1. bare monoclinic HfO2(-111), surface Hf atom (bonded to 6 O, and to N of the adsorbate; 0.9 Å below the adsorbate-free surface's top heavy atom; one of 3 alike) beside the adsorbed product of the step HfCp(NMe2)3 → Hf(C5H5)(NMe2)2* + NMe2*, coverage 0.76 per nm²: r²SCAN on r²SCAN+rVV10 geometries (remark: the product may have lower forms) Bader charge of Hf (ground state) 2.62 e, Bader charge of Hf (with the core hole, counting its charge) 2.74 e, range of the initial-state Hf 4f7/2 shifts over the like atoms (highest less lowest) 0.20 eV
2. anatase-type TiO2 with Ti-site co-doping by 1 Bi and 1 Ta per 8 formula units, space group P1, fully optimized lattice, most stable atomic arrangement found: r²SCAN+rVV10 (remark: not checked against measurements) calculated band gap 1.90 eV
3. [Sn(H3SiO4)(OH)3(H2O)2] dissolved in water, distorted octahedral, singlet, ligand bound by 1 O, protonated at O ×3; ligand, in any protonation state: silicate: B3LYP-D4/C-PCM with no outer waters highest harmonic wavenumber 3814 cm-1
4. the first intermediate in the aqueous cleavage of the Si-Ge bond of Si(OSiH3)2(GeH3)-GeH3 (a cluster model of SiGe under its native oxide) by HF, 3 further explicit waters, etchant at 1 mol/L, associative path; at this point: adduct: ωB97M-V/SMD//B3LYP-D4 Si-Ge Wiberg bond order (bond to the leaving group) 0.89, intrinsic atomic orbital charge on the central Si 1.20 e, intrinsic atomic orbital charge on the leaving Ge 0.15 e, Si-F Wiberg bond order (new bond) 0.43